Simulation summary

r²SCAN+rVV10 gives Fr2NaSbI6 (space group I4/m) a density of 5.04 g cm⁻³. r2SCAN meta-GGA predicts that Na3PO4 (space group Pmn21) has a density of 2.51 g cm⁻³, an E_hull (compound itself excluded from the hull) of 13 meV per atom and an energy of cohesion of 4.60 eV per atom. Measurements on Na3PO4 (P-421c) find a cohesive energy of 3550.7 kJ/mol, or 4.6 eV per atom (298 K). r2SCAN meta-GGA predicts that Ca1 Pd2 Zn3 (space group No. 191) has a density of 7.19 g cm⁻³, an E_hull (compound itself excluded from the hull) of -38 meV per atom, an energy of cohesion of 3.05 eV per atom and a Fermi-level density of states of 0.39 per eV per atom. r²SCAN+rVV10 gives tetragonal rutile SnO₂ a density of 6.95 g cm⁻³, an E_hull (compound itself excluded from the hull) of -548 meV per atom and an energy of cohesion of 5.01 eV per atom. In the lab, it shows a density of 6.95 g/cm³ (tetragonal, 293 K) and a cohesive energy of 1381.1 kJ/mol (enthalpy of atomisation at 298.15 K). DFT (PBEsol) gives Bi1 Pb1 Rh3 S2 (space group No. 166) a density of 10.10 g cm⁻³ and a Fermi-level density of states of 0.76 per eV per atom. r2SCAN meta-GGA predicts that Bi2 O6 Rb1 Sr1 (space group No. 123) has a density of 7.38 g cm⁻³, an E_hull (compound itself excluded from the hull) of 4 meV per atom, an energy of cohesion of 4.05 eV per atom and a Fermi-level density of states of 0.08 per eV per atom. rev-vdW-DF2 predicts that Cd2OF2 (space group P-4m2) has a density of 6.28 g cm⁻³ and an E_hull (compound itself excluded from the hull) of 134 meV per atom. r2SCAN meta-GGA gives Sr3Ir4In4 (space group I-43m) a density of 9.13 g cm⁻³, an energy of cohesion of 4.40 eV per atom and a Fermi-level density of states of 0.62 per eV per atom. r²SCAN+rVV10 gives TeCl4 (space group Pna21) a density of 3.05 g cm⁻³, an E_hull (compound itself excluded from the hull) of 12 meV per atom and an energy of cohesion of 2.34 eV per atom. Measurements on TeCl4 (C2/c) find a density of 3 g/cm³ (298 K) and a cohesive energy of 2.11 eV per atom (heats of formation). r2SCAN meta-GGA gives CaMg2Si2 (space group P4/mmm) a density of 2.26 g cm⁻³, an E_hull (compound itself excluded from the hull) of 45 meV per atom, an energy of cohesion of 3.29 eV per atom and a Fermi-level density of states of 0.28 per eV per atom. r²SCAN+rVV10 predicts that Br3 Pb1 Tl1 (space group No. 63) has a density of 6.38 g cm⁻³, an E_hull (compound itself excluded from the hull) of 17 meV per atom and an energy of cohesion of 3.00 eV per atom. r2SCAN meta-GGA gives Rb4 Si2 Sn1 Te6 (space group No. 5) a density of 4.19 g cm⁻³, an E_hull (compound itself excluded from the hull) of 8 meV per atom and an energy of cohesion of 3.01 eV per atom. r2SCAN meta-GGA predicts that Al3 Ga4 Ni3 (space group No. 229) has a density of 6.20 g cm⁻³, an energy of cohesion of 3.98 eV per atom and a Fermi-level density of states of 0.247 per eV per atom. r2SCAN meta-GGA gives F2 Na2 Nb2 O5 (space group No. 109) a density of 4.02 g cm⁻³, an E_hull (compound itself excluded from the hull) of 16 meV per atom and an energy of cohesion of 5.73 eV per atom. r²SCAN+rVV10 gives Ag1 Te1 Tl1 (space group No. 62) a density of 8.79 g cm⁻³, an E_hull (compound itself excluded from the hull) of -15 meV per atom and an energy of cohesion of 2.92 eV per atom. r2SCAN meta-GGA predicts that Lu2ScIr3 (space group P-3m1) has a density of 15.01 g cm⁻³, an E_hull (compound itself excluded from the hull) of 19 meV per atom, an energy of cohesion of 6.71 eV per atom and a Fermi-level density of states of 0.29 per eV per atom. r2SCAN meta-GGA gives Ni3PS4 (space group I-42m) (no spin) a density of 4.42 g cm⁻³, an energy of cohesion of 3.95 eV per atom and a Fermi-level density of states of 0.661 per eV per atom. r²SCAN+rVV10 gives As1 I1 K3 (space group No. 187) (NSP calculation) a density of 2.57 g cm⁻³, an energy of cohesion of 2.26 eV per atom and a Fermi-level density of states of 0.299 per eV per atom. r2SCAN meta-GGA predicts that As4 Ca1 Th3 (space group No. 123) has a density of 7.92 g cm⁻³, an energy of cohesion of 5.51 eV per atom and a Fermi-level density of states of 0.422 per eV per atom. r2SCAN meta-GGA gives PON (space group P32) a density of 3.02 g cm⁻³, an E_hull (compound itself excluded from the hull) of 27 meV per atom and an energy of cohesion of 4.93 eV per atom. r²SCAN+rVV10 gives B2 F7 Rb1 (space group No. 5) a density of 2.65 g cm⁻³, an E_hull (compound itself excluded from the hull) of 19 meV per atom and an energy of cohesion of 5.12 eV per atom. r2SCAN meta-GGA predicts that B1 N2 Na3 (space group No. 139) has a density of 2.13 g cm⁻³, an E_hull (compound itself excluded from the hull) of 66 meV per atom and an energy of cohesion of 3.75 eV per atom. Measurements on B1 N2 Na3 (monoclinic, P21/c) find a density of 2.1 g/cm³. r2SCAN meta-GGA predicts that Pt1 Se8 Tl7 (space group No. 225) has a density of 8.85 g cm⁻³, an E_hull (compound itself excluded from the hull) of 90 meV per atom, an energy of cohesion of 2.85 eV per atom and a Fermi-level density of states of 0.66 per eV per atom. rev-vdW-DF2 predicts that Cl1 I1 Lu2 O2 (space group No. 129) has a density of 7.77 g cm⁻³.